r2SCAN predicts that ZrIr2Pd in P4/mmm has a unit-cell parameter a of 3.994 Å and a lattice parameter c of 3.913 Å. r2SCAN gives CrY2MgB in P4/mmm, no. 123 a unit-cell parameter a of 5.202 Å, a lattice parameter c of 4.129 Å, a density ρ of 3.937 g cm⁻³, an average nearest-neighbour interatomic distance of 2.530 Å and a mean bond length at the Cr site for 2-fold coordination of 2.065 Å. r2SCAN predicts that TiNiSi in P-62m has a unit-cell parameter a of 6.056 Å and a lattice parameter c of 3.668 Å. r2SCAN gives iron substituting for niobium in Nb4O5 in P42/nmc, no. 137 (1 out of 16) a unit-cell parameter a of 6.631 Å, a lattice parameter c of 4.834 Å, an average nearest-neighbor distance at the 5-coordinate dopant site of 2.188 Å and an atomic volume change ΔΩ/Ω0 of -0.427 %. r2SCAN gives RuAl3 in P42/mnm a unit-cell parameter a of 6.491 Å, a lattice parameter c of 6.548 Å, a density ρ of 4.382 g cm⁻³, an average nearest-neighbour interatomic distance of 2.442 Å and a shortest interatomic distance of 2.441 Å. r2SCAN gives gold substituting for magnesium in InMg2SbN4 in Pmn21, no. 31 (1 out of 8) a unit-cell parameter a of 6.841 Å, a b lattice parameter of 5.969 Å, a lattice parameter c of 5.540 Å, an average nearest-neighbor distance at the 4-coordinate dopant site of 2.302 Å and an atomic volume change ΔΩ/Ω0 of 1.514 %. r2SCAN predicts that carbon substituting for nitrogen (site 2 of 2) in B5N4P in I-4m2, no. 119 (12.5% C substitution) has a unit-cell parameter a of 2.665 Å, a lattice parameter c of 19.61 Å, an average nearest-neighbor distance at the 4-coordinate dopant site of 1.587 Å and an atomic volume change ΔΩ/Ω0 of 0.730 %. r2SCAN predicts that Ni4SrO8 in R-3m, no. 166 has a unit-cell parameter a of 5.663 Å and a lattice parameter c of 17.86 Å.